Calculated properties

| formula | symmetry | theory | vibrational contribution to the entropy at 50 K [J/(mol K)] |
|---|---|---|---|
| CaCuO2 | No. 63 | r2SCAN meta-GGA | 4.0 |
| α-quartz-type GaAsO4 | No. 152 | r2SCAN meta-GGA | 10.8 |
| ε-VO(PO4) | No. 9 | r2SCAN meta-GGA | 5.6 |
| Li7UO6 | No. 146 | r2SCAN+U | 8 |
| SrZrSi2O7 | No. 5 | r2SCAN meta-GGA | 11 |